Computed values

formula & space group & system & method & remark & result \\
\hline
Hf2ZrNbS8 & No. 6 & - & rVV10 & - & density of states within about 0.4 eV of the Fermi level 0.335 states/eV per atom \\
CdZn3S2Te2 (11-20) & No. 156 & 10.3 Å film & HISS+SOC & - & calculated smallest direct gap 2.494 eV \\
Mg5Ag4Zn & No. 123 & neutral magnesium-site vacancy (site 3 of 3), 40-atom cell, from the pure elements & GGA-PBEsol & - & defect formation energy 1.1 eV \\
Ag2SnSTe2 (100) & No. 36 & 13.2 Å film & r2SCAN+D3(BJ) & - & electron affinity 4.5 eV \\
TiCrCo10 & P1 & - & GGA-PBEsol & doubtful & mean distance from Ti to its 12 nearest neighbours 2.494 Å \\
InGa3Se4 & P2/m & sheet, 1 layer & PBEsol+D3(BJ) & doubtful & electron affinity 4.0 eV \\
Cr3PtN & Pm-3m & - & SCAN+rVV10 & not the ground state; doubtful & density of states within about 0.4 eV of the Fermi level 1.206 states/eV per atom \\
Ni2In3 & P-3m1 & Re substituting for Ni, 1 in 12 & GGA-PBEsol & doubtful & substitution energy 2.3 eV \\